First-principles data

With HSE06, we obtain for Ba2SiS4 [Ama2] a calculated least direct gap of 4.33 eV.
Calculations on BeGaAsTe [Pca2_1] with HSE06 yield a calculated least direct gap of 2.28 eV.
With r2SCAN, we obtain for NbPtAl [Cmcm] a density of 11.13 g/cm³ and a states at Fermi level of 0.60 per eV per atom.
With r²SCAN+rVV10, we obtain for TlMg2Br6 [P-1] a density of 4.71 g/cm³ and a cohesive energy of 2.97 eV/atom.
Calculations on Ba2TiSnO6 [Fm-3m] with a fit to the RPA's screening (on r²SCAN's bands) yield an inverse range of the screening of 1.45 Å⁻¹.
With r²SCAN+U+rVV10, we obtain for KFe2O4 [P-1] a volume of 13.6 Å³ per atom.
Calculations on FeOs2As6 [Pnnm] with r2SCAN yield a density of 9.94 g/cm³ and a cohesive energy of 4.46 eV/atom.
With HSE06+D3, we obtain for Na2AuO2 [Ibam] a largest atomic moment of 0.18 μB, a magnetisation of 0.00 T and a lead of parallel spins over the best other order of -1 meV per magnetic atom.
With PBE, we obtain for CeCo5As3 [Cmcm] a volume of 14.4 Å³ per atom.
Calculations on CrTiF7 [Imma] with r²SCAN+U yield a largest atomic moment of 2.40 μB, a magnetisation of 0.00 T and a lead of parallel spins over the best other order of -3.9 meV per magnetic atom.
With a test of r²SCAN's magnetic order (no splitting calculated), we obtain for lacunar spinel GeV4S8 a mean altermagnetic splitting in HSE06 of 0.000 eV.
Calculations on OsReBr6 [P-31m] with r2SCAN yield a volume of 29.7 Å³ per atom.
Calculations on Ni3Ru2Os2O12 [C2/m] with PBE yield a shear modulus of 91 GPa and a Young's modulus of 242 GPa.
With PBE, we obtain for Mg2ZnF6 [P42/mnm] a formation energy of -3.11 eV per atom.
Calculations on RbLu2ScO5 [P-6m2] with G0W0@r²SCAN (with r²SCAN's spin-orbit coupling added) yield a calculated least direct gap by G0W0 with spin-orbit coupling of 5.73 eV and a calculated excess of the least direct gap over the band gap by G0W0 with spin-orbit coupling of 0.27 eV.
With r²SCAN+rVV10, we obtain for NaMnAs [Pnma] a density of 4.36 g/cm³, an energy above competing phases of 66 meV/atom and a cohesive energy of 3.15 eV/atom. Experimentally, NaMnAs (Cu2Sb type, P4/nmm) has a density of 4.09 g/cm³ (measured density).